{"formula": "Ru(0001) slab with an ordered (2×2) overlayer of O adatoms in threefold hcp positions (¼ monolayer)", "case": "surface Ru atom (bonded to H and 9 Ru, and to Si of the adsorbate; 1.1 Å below the adsorbate-free surface's top heavy atom) beside intact adsorbed SiH3, areal coverage of 0.99 per square nanometer", "xc": "r2SCAN+rVV10", "remark": "at best metastable, as a reacted form is lower", "ruthenium–hydrogen bond length [Å]": 1.72, "smallest bond length d(Ru–Ru) [Å]": 2.61, "longest Ru–Ru bond [Å]": 2.75, "bond length between surface Ru and adsorbate Si [Å]": 2.46}